According to TASK, N on O's site near the interface of amorphous HfO2 on amorphous InGaZn4O7 (0.8 Å into the amorphous InGaZn4O7 from interface 2, at a site bonded to 1 Hf + 1 In + 2 Zn) (remark: one site in one model; a metastable level in HSE06; the glass itself may hold the carrier; includes a wider rearrangement of the stack; not converged with the cell's size; the same calculation in HSE06 missed its lab check) has a transition level above valence band of amorphous InGaZn4O7 (+4/+3) of 1.40 eV and a transition level above valence band of amorphous InGaZn4O7 (+2/+1) of 1.53 eV.
At the HSE06 level, near-interfacial In_i defect in an a-Al₂O₃/a-InGaZn₄O₇ stack (depth of 0.7 Å in amorphous InGaZn₄O₇ from interface 2, 5 O neighbor(s) in charge state +3, 5 O neighbor(s) in charge state +1) (remark: one site in one model; one charge is only metastable; the glass itself may hold the carrier; includes a wider rearrangement of the stack; the defect moves or rebonds away from this site; this method missed its lab check) shows a transition level above valence band of amorphous InGaZn4O7 (+2/+1) of 2.57 eV, a transition level below conduction band of amorphous InGaZn4O7 (+2/+1) of -0.09 eV, a transition level above valence band of amorphous Al2O3 (+2/+1) of 2.69 eV and a transition level below conduction band of amorphous Al2O3 (+2/+1) of 2.75 eV.